1. AgNa₃K₄Cl₈ [R3̄m]: r2SCAN+rVV10 electron effective mass 0.45 m_0
2. CuCaBaO₃ [C2/m]: r²SCAN electron effective mass 1.90 m_0
3. NiRbPS₄ [I4/mcm]: r2SCAN+rVV10 electron effective mass 1.10 m_0
4. K3InO3 [P-1]: r²SCAN electron effective mass 0.48 m_0
5. Ga₄LiI₅ [I4]: r2SCAN+rVV10 electron effective mass 0.34 m_0
6. K5Mo4O14F [C2/c]: r²SCAN electron effective mass 12.00 m_0
7. SO2ClF [Pca21]: r2SCAN+rVV10 electron effective mass 1.50 m_0
8. C₃H₆N₇NaO₂ [C2/c]: r2SCAN+rVV10 electron effective mass 11.00 m_0
9. FrSbF₆ [R3̄]: r²SCAN electron effective mass 0.77 m_0
10. OsFeSr₄O₈ [Cmmm]: r2SCAN+U electron effective mass 2.20 m_0
11. TcIrLi₄O₆ [C2]: r²SCAN electron effective mass 7.20 m_0
12. TiMgLa₂O₆ [C2/m]: r²SCAN electron effective mass 2.50 m_0
13. UAg₃I₂Cl₆ [C2/m]: r2SCAN+U electron effective mass 17.00 m_0
14. Sc₂Ba₃TeO₉ [P6₃mc]: r²SCAN electron effective mass 1.10 m_0
15. TaRbF₆ [R3̄]: r²SCAN electron effective mass 16.00 m_0
16. CoSbO₂I [P2₁/m]: r2SCAN+U+rVV10 electron effective mass 7.10 m_0